Crystal, Symmetry, System, Functional, Result
rhombohedral Co2NiGe2, "R3m, no. 160", +0.8% uniaxial strain along [11-20], r2SCAN, lowest ω_opt(Γ) (< 0 if imaginary) 128.4 cm⁻¹
Sr2Cu, I4/mcm, -, OFR2, "near-Fermi-level density of states (DOS, window half-width ≈ 0.2 eV) 0.849 states/eV per atom"
monoclinic MgSiN2, "Cm, no. 8", -, r2SCAN, ΔHf -1.2 eV/atom
cubic Cs2LiAlCl6, "Fm-3m, no. 225", -, LDA, calculated band gap 3.9 eV